| Formula | Symmetry | Theory | Energy of mixing from Na3AlAs2 and Na3AlP2 in the Ibam structure [meV/atom] |
|---|---|---|---|
| AlAsNa3P | C2/m | DFT (LDA) | 1.319 |